| Compound | Symmetry | Functional | Specific heat capacity at constant volume c_V (T = 298 K) [kJ/(kg K)] |
|---|---|---|---|
| Ca₂Ni₃O₈ | C2/m, No. 12 | r2SCAN+U | 0.600 |
| Na₂PtTeO₆ | P-31c, No. 163 | r2SCAN | 0.404 |